Simulation summary

With transition-state theory on ωB97M-V//r²SCAN+rVV10, we obtain for the reaction C4H9S* + H2O → BuSH + OH* at a full inhibitor layer of butanethiol (bound by BuSH + OH* → C4H9S* + H2O; 3.1 per nm²) on amorphous Ta2O5 with 4.7 OH per nm² (1.27 nm² cell, gas at 10 Pa) (remark: r2SCAN+rVV10 missed its lab check on layers' densities and losses; one patch of a glass that a learned potential made; the slab has a lower form) a base-10 logarithm of the per-site net rate in s⁻¹ at 150 °C, assuming no competing reactions of 3.5, a base-10 logarithm of the per-site net rate in s⁻¹ at 250 °C, assuming no competing reactions of 3.0, a base-10 logarithm of the per-site net rate in s⁻¹ at 350 °C, assuming no competing reactions of 2.6 and a base-10 logarithm of the per-site net rate in s⁻¹ at 450 °C, assuming no competing reactions of 2.4.

With PBE0-D3(BJ), we obtain for gaseous [InMe2(NMe2)]2 a magnitude of the dipole moment of 0.42 D, an E(HOMO) of -6.37 eV, a theoretical HOMO–LUMO gap of 5.91 eV, a zero-point correction of 806.0 kJ/mol, an entropy at 298 K and standard pressure of 645 J/(mol K) and a harmonic frequency of the mode with the highest IR intensity of 2981 cm-1.

With DFT-r2SCAN, we obtain for an O self-interstitial paired with Hf-site Ti in monoclinic hafnium dioxide [P21/c] (charge 0, at a 3-fold site of O, C1 symmetry, local vibrational mode: the only one, mainly a stretch of O-O) (remark: its lab check passed, but had no case like this) a change in harmonic vibrational frequency upon ¹⁸O labeling of the ¹⁶O atom of the defect of -25.0 cm-1 and a change in harmonic vibrational wavenumber when one ¹⁶O located 1.48 Å from the defect's oxygen is replaced by ¹⁸O of -25.1 cm-1.

Calculations on an O atom (neighbours Ga at 1.86 Å (which has 4 O), Ga at 1.99 Å (4 O), Zn at 2.00 Å (4 O), In at 2.38 Å (5 O); 2.38 Å from the defect) at an O vacancy holding one H (charge +1; as H on metal; the missing O was bonded to 2 In and 1 Ga; nearest metals Ga at 1.8 Å, In at 2.1 Å, In at 2.2 Å, Ga at 3.1 Å and Ga at 3.2 Å) in In-Ga-Zn oxide (amorphous, 1:3:2 metal atomic ratio) with DFT-r2SCAN (remark: such values missed their lab check; a learned potential made the glass) yield a ¹⁷O quadrupolar coupling constant C_Q of -2.95 MHz and an asymmetry η_Q of the quadrupole coupling tensor of 0.54.

Calculations on a surface Ru atom (bonded to 9 Ru, and to Br of the adsorbate; level with the adsorbate-free surface's top heavy atom) beside intact adsorbed HBr on clean Ru(0001) surface (coverage 0.99 per nm²) with RPBE ΔSCF on r²SCAN+rVV10 geometries (remark: at best metastable, as a reacted form is lower) yield a BE(Ru 3d5/2) relative to the Fermi edge with single-line experimental calibration of 279.72 eV and an E_B(Ru 3d5/2) − E_B(substrate Ru 3d5/2) of -0.28 eV.

Calculations on the F-43m InP host with sulfur incorporated at 3.7% of the phosphorus lattice positions (7.3×10²⁰ cm⁻³) (periodic array of neutral dopants, at the undoped r2SCAN+rVV10 lattice, no spin-orbit coupling) with TASK on r²SCAN geometries (remark: not checked against measurements) yield a Fermi energy measured from the bottom of the conduction band for rigid filling of the undoped host bands with as many electrons of 0.762 eV and a N(E_F) of the undoped host with rigid bands filled to the same electron concentration of 4.3e+21 per eV per cm³.

Calculations on acetylacetone (enol) adsorbed on hydroxylated monoclinic ZrO2(-111) with 4.5 bridging OH nm⁻² (1.33 nm² cell, gas at 10 Pa) with transition-state theory on optB88-vdW//r²SCAN+rVV10 (remark: not checked against measurements) yield a log10 θ_mol,eq (fractional, non-reactive) at 250 °C of -3.3.

With DFT-HSE06, we obtain for L12 Pt3Sc [Pm-3m] (r2SCAN structure) a product of bulk resistivity and electron mean free path, ρ₀λ, for constant mean free path of 10.5 ×10⁻¹⁶ Ω m².

Calculations on gaseous Ru(CO)3(PH3) (name: tricarbonyl(phosphine)ruthenium) with PBE0-D3(BJ)//ωB97X-D3(BJ) (remark: not checked against measurements) yield an ionization energy without geometry relaxation of 7.77 eV, an adiabatic ionization energy of 6.91 eV, an EA_vert of 0.89 eV, an EA_adiab of 1.47 eV and a vertical electron detachment energy of the anion of 2.41 eV.

With HSE06 ΔSCF on r²SCAN geometries, we obtain for an O atom (neighbours In at 2.07 Å (which has 5 O), In at 2.11 Å (5 O), In at 2.18 Å (6 O)) in In-Ga-Zn oxide (amorphous, 2:1:1 metal atomic ratio) (defect-free, quenched sample 1) (remark: not checked against measurements; a learned potential made the glass) a XPS chemical shift ΔE_b of the O 1s level relative to its mean in the defect-free film of -0.48 eV.

Calculations on N-site Se in beta-trisilicon tetranitride (in its lowest form at each charge) with DFT-HSE06 (remark: a doubtful state; a charge isn't stable at this strain; not checked against measurements) yield an E_form(ε_biax = -2%) − E_form(ε_biax = 0), (001) plane, q = -1, E_F = E_V of 881 meV.

Calculations on BuPO3H2 adsorbed on α-cristobalite SiO2(101) with 2.4 OSiMe3 and 2.4 OH per nm² (coverage 0.61 per nm², intact) with HSE06-D3//r²SCAN+rVV10 (remark: not checked against measurements; distant slab atoms move, so it may depend on the cell's size; one of several forms of this termination) yield an adsorbate binding energy E_b (more negative = stronger binding) of -1.30 eV.

With transition-state theory on optB88-vdW//r²SCAN+rVV10, we obtain for MoOF4 adsorbed on a full inhibitor layer of acetic acid (bound by AcOH → C2H3O2* + ½ H2; 5.6 per nm²), less one molecule per cell, on clean TiN(100) (1.78 nm² cell) (remark: not checked against measurements; with estimated vibrations) an Arrhenius E_a for molecular desorption at 400 °C of 3.07 eV, a log10 k_des (k_des in s⁻¹) for desorption of the intact molecule at 250 °C of -11.2, a log10 k_des (k_des in s⁻¹) for desorption of the intact molecule at 400 °C of -4.6 and a log10 k_des (k_des in s⁻¹) for desorption of the intact molecule at 550 °C of -0.4.

With r²SCAN+rVV10, we obtain for pseudomorphic Fe/Ag(100) (1 monolayer) a Φ of 4.20 eV, a shortest adlayer–Ag(substrate) interatomic distance, first adlayer of 2.74 Å, a Bader charge per atom in the first layer of 0.24 e, a magnitude of the Hirshfeld spin moment per top-layer atom of 3.23 μB and a top-layer d-band centroid relative to the Fermi energy of -1.43 eV.

With HSE06 on r²SCAN geometries, we obtain for a Zn atom (bonded to 4 O at 1.94 to 2.15 Å) in amorphous InGaZnO4 (cooled at 3 K/ps) (defect-free, quenched sample 8) (remark: such values missed their lab check; a learned potential made the glass) a QCC C_Q for Zn-67 of 34.3 MHz.

Calculations on gaseous Rh(cod)Cp (cod: 1,5-cyclooctadiene) with ωB97M-V//PBE0-D3(BJ) yield a ground-state spin multiplicity (2S+1) of 1.